Simulation summary

We ran DD-RSH-CAM on an iron atom occupying a titanium lattice site in rhombohedral BaTiO$_{3}$ and found that its nearest-neighbor Fe-O distance (charge state +4) is 1.92 Å, its distance of the Fe atom from the lattice site, charge +4 is 0.36 Å, its nearest-neighbor Fe-O distance (charge state +1) is 1.95 Å, its distance of the Fe atom from the lattice site, charge +1 is 0.33 Å, its nearest-neighbor Fe-O distance (charge state -1) is 2.02 Å and its distance of the Fe atom from the lattice site, charge -1 is 0.10 Å.